Simulation summary

Formula	Space group	Method	Remark	Result
La2NiZnO6	R-3, rhombohedral	PBE+U	-	computed band gap 1.08 eV
GeS2	Pa-3, cubic	DFT (LDA)	doubtful: it includes the strain energy of another functional's geometry	energy relative to the I-42d structure 294.9 meV/atom